## LuTaP2 (space group P63/mmc)
r2SCAN+rVV10 results
formation energy per atom: -1.26 eV/atom

## Au2SiSe3 (space group Cmc21)
PBEsol results
lowest zone-center optical phonon frequency (negative if imaginary): 29.48 cm-1

## trigonal Ta2PtAl3 (space group P3m1, no. 156)
vdW-DF-cx results
average DOS within approximately ±0.2 eV of the Fermi level: 0.721 states/eV per atom

## tetragonal ScPtCo2 (space group P4/mmm, no. 123), at 10 GPa
PBEsol results
remark: doubtful: it relaxed to a cell whose proportions differ from the given one's by over 8%
average DOS within approximately ±0.2 eV of the Fermi level: 1.174 states/eV per atom
average electron speed at the Fermi level: 2.499 10⁵ m/s
spin polarization ratio near the Fermi energy: -64.16 %
maximum local spin moment: 1.292 μB